When thallium mercury protactinium iodide (Tl2HgPaI6) in No. 146 is calculated with r²SCAN+rVV10, the ⟨q_Bader⟩(Tl) is 0.61 e, the ⟨q_Bader⟩(Hg) is -0.01 e, the ⟨q_Bader⟩(Pa) is 2.09 e and the ⟨q_Bader⟩(I) is -0.55 e.